| Formula | Symmetry | Case | Method | Remark | Formation energy (E_F = E_g/2) [eV] |
|---|---|---|---|---|---|
| orthorhombic CaGe2O5 | Pbam, #55 | substitutional samarium on the calcium site (Sm(Ca)), at the allowed chemical potentials that minimize its formation energy | r2SCAN with HSE06 band edges | - | -1.13 |
| monoclinic CdP4 (cadmium tetraphosphide) | P21/c, #14 | substitutional sulfur on the phosphorus site (S(P)), site 4e, (x, y, z) = (0.26, 0.21, 0.75), μ limit with the lowest defect E_form | r2SCAN with HSE06 band edges | further charges may be stable | 1.28 |